Simulation summary

InP (100) with a PbF4 (001) overlayer; r2SCAN+rVV10 with HSE06 band edges; hole barrier from PbF4 into InP -4.07 eV; electron barrier from InP into PbF4 -1.70 eV
CaI2 (0001)/CuGaS2 (110) stack; r2SCAN+rVV10; W_sep 0.192 J/m2; smallest cross-interface atomic separation 3.64 angstrom; dipole-induced potential shift at the interface -0.172 eV